First-principles data

With MACE-MPA-0 (machine-learned potential), we obtain for TiRhCu2 (I4/mmm) a shear modulus (Hill average) of 69.97 GPa, a Young's modulus (Hill average) of 186.9 GPa, an elastic constant C11 of 248.1 GPa, an elastic constant C12 of 200.0 GPa, an elastic constant C13 of 138.8 GPa and an elastic constant C33 of 256.6 GPa.
With PET-OMAD-S (machine-learned potential), we obtain for Mg6LaSc (P4/mmm) a shear modulus (Hill average) of 19.85 GPa, a Young's modulus (Hill average) of 50.61 GPa, an elastic constant C11 of 77.52 GPa, an elastic constant C12 of 3.88 GPa, an elastic constant C13 of 31.63 GPa and an elastic constant C33 of 47.66 GPa.
Calculations on MnGeBr4 (C2/m) with rVV10 yield a shear modulus (Hill average) of 10.44 GPa, a Young's modulus (Hill average) of 27.11 GPa, a largest spin moment on one atom of 4.511 μB and a Poisson's ratio (Hill average) of 0.298.
Calculations on Al2Cr2C3 (C2/m) with SevenNet-l3i5 (machine-learned potential) yield a shear modulus (Hill average) of 63.29 GPa, a Young's modulus (Hill average) of 165.4 GPa, a Poisson's ratio (Hill average) of 0.307, a longitudinal speed of sound in a polycrystal of 7.112 km/s, a transverse speed of sound in a polycrystal of 3.752 km/s and an elastic Debye temperature of 575.2 K.
Calculations on CsCrSO6 (P312) with PET-OMat-S (machine-learned potential) yield a shear modulus (Hill average) of 21.36 GPa, a Young's modulus (Hill average) of 57.19 GPa, an elastic constant C11 of 150.4 GPa, an elastic constant C12 of 95.34 GPa, an elastic constant C13 of 16.21 GPa and an elastic constant C33 of 63.97 GPa.
With MACE-MPA-0 (machine-learned potential), we obtain for HfPdAu6 (C2) a shear modulus (Hill average) of 30.47 GPa, a Young's modulus (Hill average) of 85.46 GPa, a highest zone-centre vibration of the computed cell of 141.8 cm⁻¹, an energy relative to the C2/m order with 50% unlike pairs of 5.548 meV/atom, a Poisson's ratio (Hill average) of 0.402 and a longitudinal speed of sound in a polycrystal of 3.303 km/s.
Calculations on C6H8Tl2O4 (P-1) with r²SCAN+D3(BJ) yield a shear modulus (Hill average) of 7.79 GPa, a Young's modulus (Hill average) of 21.34 GPa and a Poisson's ratio (Hill average) of 0.370.
With r²SCAN, we obtain for Sn6SSeTe4 (Cm) (remark: doubtful: it relaxed to a cell whose proportions differ from the given one's by over 8%) a shear modulus (Hill average) of 4.02 GPa, a Young's modulus (Hill average) of 10.18 GPa, a Poisson's ratio (Hill average) of 0.267, a longitudinal speed of sound in a polycrystal of 1.609 km/s and a transverse speed of sound in a polycrystal of 0.907 km/s.